Nb5W4 [I4/mmm], (100) surface, 9.7 Å film by GGA-PBEsol (remark: doubtful) → D(E) averaged from about 0.2 eV below to about 0.2 eV above E<sub>F</sub> 1.016 states/eV per atom
NbMoS<sub>4</sub> [#8] by LDA → calculated band gap E<sub>g</sub> 0.0 eV
PuPd2Si2 [I4/mmm] by GGA-PBEsol (remark: not the ground state) → D(E) averaged from about 0.2 eV below to about 0.2 eV above E<sub>F</sub> 1.915 states/eV per atom, spin polarization around the Fermi energy 63.60 %, maximum spin magnetic moment on a single atom 4.962 μB
HgZn<sub>2</sub>S<sub>3</sub> [#4], (110) face, 3.8 Å thick by r2SCAN+D3(BJ) → ionization potential 6.2 eV
vanadium(IV) selenide [#160] by rVV10 → D(E) averaged from about 0.2 eV below to about 0.2 eV above E<sub>F</sub> 0.373 states/eV per atom, mean Fermi speed 1.498 10⁵ m/s, spin polarization around the Fermi energy -60.72 %, maximum spin magnetic moment on a single atom 0.933 μB
Sc2Rh4Cu2B [I4/mmm], neutral Sc-on-Rh antisite, 36-atom cell, from the pure elements by GGA-PBEsol → defect formation energy 1.2 eV
Ca<sub>2</sub>LaFeO<sub>6</sub> [#148], neutral Ca-on-La antisite, relative to the pure elements, supercell of 40 atoms by r2SCAN+rVV10 (remark: not the ground state) → defect formation energy 2.9 eV
Zn8S3Se3Te2 [P3m1], neutral Zn vacancy (site 4 of 8), 48-atom cell by HSE → calculated width of the largest electronic gap close to E<sub>F</sub> 1.070 eV, calculated electronic gap between occupied and empty levels 0.000 eV, maximum spin magnetic moment on a single atom 0.140 μB
CdFeC<sub>2</sub>O<sub>6</sub> [#148], substitutional B impurity at the C site, 1-in-8 replacement by GGA-PBEsol (remark: doubtful) → ΔE<sub>sub</sub> -3.4 eV
GaSn7Si6Ge10 [P1], middle pair by r²SCAN → a-axis length 10.70 Å, b-axis length 10.70 Å, c 10.98 Å, shortest Ga–Ga distance 4.082 Å
UO<sub>2</sub>Br [#63] by HSE06+D3(BJ) → calculated band gap E<sub>g</sub> 2.4 eV
Mg<sub>4</sub>Ti<sub>2</sub>SiGeN<sub>8</sub> [#6] by GGA-PBEsol → CBM effective mass 1.16 mₑ
BaAg<sub>2</sub>Bi<sub>2</sub> [#67], substitutional Au impurity at the Bi site (5-fold site), 1-in-12 replacement by HSE (remark: doubtful) → D(E) averaged from about 0.4 eV below to about 0.4 eV above E<sub>F</sub> 0.201 states/eV per atom
WNbCr<sub>2</sub>C<sub>3</sub> [#8] by HSE (remark: doubtful) → mean atomic volume 11 Å³ per atom
Ca2MnI6, sheet by r2SCAN+rVV10 → electron affinity (EA) 3.4 eV
AlGa<sub>4</sub>N<sub>3</sub>As<sub>2</sub> [#1] by GGA-PBEsol → hole effective mass (harmonic mean over directions) 1.303 mₑ, Hill shear modulus 67.47 GPa, E<sub>Hill</sub> 170.8 GPa, frequency of the highest optical mode at Γ in the computed cell 639.8 cm⁻¹, energy relative to the composition-weighted average of Ga<sub>5</sub>N<sub>3</sub>As<sub>2</sub> and Al<sub>5</sub>N<sub>3</sub>As<sub>2</sub> in their C2 forms 11.41 meV/atom, Poisson's ratio from the Hill-averaged bulk and shear moduli 0.266
ZrIrAs [#189], (10-10) face, 17.0 Å thick by GGA-PBEsol → surface energy σ 2.0 J m-2
BaMg<sub>9</sub>Al<sub>3</sub> [#12], substitutional Cu impurity at the Mg site (10-fold site), 1-in-36 replacement by HSE (remark: doubtful) → D(E) averaged from about 0.4 eV below to about 0.4 eV above E<sub>F</sub> 0.360 states/eV per atom
CdHgSeTe [#1], substitutional P impurity at the Te site (site 2 of 3), 1-in-9 replacement by HSE → calculated width of the largest electronic gap close to E<sub>F</sub> 0.458 eV, calculated electronic gap between occupied and empty levels 0.000 eV
CaY<sub>2</sub>Au<sub>3</sub> [#123] by r²SCAN → mean atomic volume 23 Å³ per atom
TaFe [#221], (110) face, 4.3 Å thick by PBEsol+DMFT → largest local d moment surviving at long times in the paramagnet 0.216 μB, maximum short-time (τ = 0) d-shell moment 1.759 μB, m*/m<sub>band</sub> 1.242
Ba<sub>2</sub>AuSb [#123] by LDA → D(E) averaged from about 0.4 eV below to about 0.4 eV above E<sub>F</sub> 0.392 states/eV per atom
andalusite (Al<sub>2</sub>SiO<sub>5</sub>), substitutional Cd impurity at the Al site (5-fold site), 1-in-8 replacement by PBE0-1/3 → calculated width of the largest electronic gap close to E<sub>F</sub> 5.013 eV, calculated electronic gap between occupied and empty levels 2.589 eV, total spin moment m<sub>s</sub> of the cell 1 μB, maximum spin magnetic moment on a single atom 0.280 μB [measured: undoped Al2SiO5 (andalusite, Pnnm): band gap 9.2 eV (300 K, normal-incidence specular reflectance)]
RaBe<sub>2</sub>P<sub>2</sub> [#139] by HSE → calculated band gap E<sub>g</sub> 1.0 eV
Mo2AsP [P-6m2] by r²SCAN → a-axis length 3.283 Å, c 6.534 Å
cuprous hexafluoroantimonate [#225], substitutional Bi impurity at the Sb site, 1-in-4 replacement by r²SCAN (remark: doubtful: the cells may differ in a second way, such as a distortion that only some of them made, so their differences needn't come from the stated change) → change in cell volume per atom -12.25 %
MnPtCuAl [#216], (110) face, 4.2 Å thick by r²SCAN → maximum spin magnetic moment on a single atom 4.319 μB
Ca<sub>2</sub>Rh [#225], (111) face, 3.9 Å thick by r²SCAN → surface energy σ 0.6 J m-2
Zr<sub>4</sub>Pt<sub>4</sub>SnGeSi<sub>2</sub> [#6] by HSE → calculated band gap E<sub>g</sub> 1.5 eV
Ca3Al2O6 [I4/mmm] by HISS → calculated direct band gap 5.213 eV, hole effective mass (harmonic mean over directions) 0.993 mₑ
mercury polonide [#152] by TASK → hole effective mass (harmonic mean over directions) 0.777 mₑ
Mg2LaPt [Cmcm], (010) surface, 15.5 Å film by PET-OMAD-S (machine-learned potential) → surface energy σ 0.8 J m-2